Task: estimate the DFT-PBEsol result for Ag2 Al1 Co1 (No. 156) (+1.5% uniaxial strain along [11-20]).
Answer: ⟨ε⊥⟩ -0.525 %

Task: estimate the DFT-PBEsol result for Ba1 Hf2 O6 Sr1 (No. 123) (-1% uniaxial strain along [001]).
Answer: ⟨ε⊥⟩ 0.183 %

Q: What does DFT-PBEsol give for Fe2CoNi (I-4m2) (-1.2% uniaxial strain along [110])?
A: The ⟨ε⊥⟩ is 0.349 %.

Task: estimate the DFT-PBEsol result for C1 Nb1 Ta1 (No. 156) (+1% uniaxial strain along [1-100]).
Answer: ⟨ε⊥⟩ -0.263 %

Q: What does rVV10 give for GeBi4Te7 (P-3m1) (-2.25% uniaxial strain along [1-100])?
A: The ⟨ε⊥⟩ is 0.731 %.

Q: What does DFT-r2SCAN give for W3Mo5N8 (P3m1) (+1.6% uniaxial strain along [0001])?
A: The ⟨ε⊥⟩ is -0.362 %.

Task: estimate the PBE+D3(BJ) result for Mo2 S5 Se3 V2 (No. 156) (+0.8% uniaxial strain along [1-100]).
Answer: ⟨ε⊥⟩ -0.152 %

Task: estimate the PBE+D3(BJ) result for Bi1 Cl2 Pr1 Te2 (No. 99) (-0.5% uniaxial strain along [110]) (remark: doubtful: the cells may be in different spin or electronic states, so their differences needn't come from the stated change).
Answer: ⟨ε⊥⟩ 0.064 %